Simulation summary

| crystal | symmetry | case | theory | remark | result |
|---|---|---|---|---|---|
| diamond cubic Si | Fd-3m | substitutional Ru (Ru_Si), neutral | r²SCAN | - | interatomic separation r(Ru-Si) for the 4 Si atoms closest to Ru 2.32 Å; Ru–Si bond-stretching force constant (4 nearest Si neighbours) 10.1 eV/Å² |
| 4H-CSi | - | Ru substituting for C (Ru_C), 4H polytype, quasi-cubic (k) C site, neutral | HSE | from a small supercell, whose images affect the defect strongly; rough, as it relaxed to another structure than r2SCAN's; that move may be an artifact of one k-point | interatomic separation r(Ru-Si) for the 3 Si atoms closest to Ru 2.19 Å; Ru–Si bond-stretching force constant (3 nearest Si neighbours) 15.6 eV/Å²; distance between Ru and its 4th closest Si neighbour 2.21 Å; Ru–Si stretching force constant for the 4th nearest Si atom 13.9 eV/Å² |